Calculated properties

C₁₆H₁₂Br₂N₄O [Fdd2] by r2SCAN+rVV10 -> hole eff. mass (c direction) 2.7 m₀, hole effective mass along a 12 m₀, m_h* (∥ b) 21 m₀
C₁₈H₁₃NO₄ [P1̄] by r2SCAN+rVV10 -> m_h* along [11̄0] 8.6 m₀
Y7Ta3O18 [P-1] by r²SCAN -> m_h* along [11̄0] 1.1 m₀, m_h* along [110] 2.7 m₀, hole eff. mass (c direction) 14 m₀
SrNiTi(PO₄)₃ [R3] by r2SCAN+U -> hole eff. mass (ab plane) 3.6 m₀, hole eff. mass (c direction) 2.2 m₀
Sr₂Cu₂NpSe₅ [C2/m] by r2SCAN+rVV10 -> m_h* (∥ b) 0.68 m₀, hole effective mass at 4° from the a axis 1.5 m₀, valence-band hole effective mass at an angle of 4° to the reciprocal axis c* 7.2 m₀
Ba₂LaAlSe₅ [Cmc2₁] by r2SCAN+rVV10 -> m_h* (∥ b) 0.36 m₀, hole effective mass along a 2.8 m₀, hole eff. mass (c direction) 4.0 m₀
Sn(BF₄)₂ [C2/m] by r2SCAN+rVV10 -> valence-band hole effective mass at an angle of 2° to c 1.7 m₀, m_h* (∥ b) 1.8 m₀
AuAlTe2 [Pccm] by r2SCAN+rVV10 -> hole eff. mass (c direction) 0.34 m₀, hole effective mass along a 0.60 m₀, m_h* (∥ b) 1.1 m₀
AgAlGeO4 [I-4] by r²SCAN -> hole eff. mass (ab plane) 3.3 m₀, hole eff. mass (c direction) 17 m₀
Np₂BrF₆ [C2/m] by r²SCAN -> m_h* (∥ b) 16 m₀, hole effective mass at 20° from [101] 17 m₀
Ir2Se3 [R-3c] by r²SCAN -> hole eff. mass (ab plane) 0.77 m₀, hole eff. mass (c direction) 0.49 m₀
SbOF [P2₁/m] by r2SCAN+rVV10 -> hole effective mass at 15° from [101] 0.55 m₀, m_h* (∥ b) 0.83 m₀, hole effective mass at 7° from [101̄] 4.9 m₀
CrF₂ [P2₁/c] by r2SCAN+U -> hole effective mass at 6° from the a axis 3.6 m₀, valence-band hole effective mass at an angle of 6° to the reciprocal axis c* 10 m₀, m_h* (∥ b) 11 m₀
CrThS₃ [Pnma] by r²SCAN -> m_h* (∥ b) 4.6 m₀, hole eff. mass (c direction) 6.2 m₀, hole effective mass along a 7.7 m₀
Rb7Au5O2 [Immm] by r²SCAN -> hole effective mass along a 1.5 m₀, m_h* (∥ b) 5.4 m₀
SiO₂ [R3̄] by r²SCAN -> hole eff. mass (ab plane) 7.5 m₀, hole eff. mass (c direction) 12 m₀